Computed values

1. Sr2CuO2ClI [I4mm], (100) surface plane, film 7.9 angstroms in thickness: r²SCAN vacuum work function 4.35 eV
2. MgZr2Ir3 [P4/mmm], (110) surface, 9.3 Å film: LDA vacuum work function 4.18 eV
3. V2Ru [P-3m1], (10-11) surface plane, film 10.7 angstroms in thickness: optB86b-vdW vacuum work function 4.16 eV
4. BaYZn2Ge2, (11-20) thin film, about 8 Å thick, orientation given in the ordered crystal's axes, with mercury in place of the outermost zinc: HSE06 vacuum work function 3.86 eV
5. TaW4Mo [P21/m], (010) surface plane, film 8.9 angstroms in thickness: LDA vacuum work function 4.97 eV
6. ThCr2Si2-type BaRu2As2, (101) surface plane, film 11.8 angstroms in thickness: PBEsol vacuum work function 4.27 eV
7. RuCuAl2 [Fm-3m], (110) surface plane, film 6.3 angstroms in thickness: rev-vdW-DF2 vacuum work function 4.91 eV
8. Pd2In [Pnma], (010) surface, 8.4 Å film: HSE06 vacuum work function 4.35 eV